DFT results

monoclinic CoIrKSe3 (No. 11) by r2SCAN shifted to the HSE06 gap => long-wavelength limit of the optical refractive index n∞ 2.81, high-frequency relative permittivity 7.90, refractive index at 589 nm 3.25, optical anisotropy Δn in the long-wavelength limit 0.546, birefringence at 589 nm 0.973, direct absorption edge (α = 1 μm⁻¹) 2.00 eV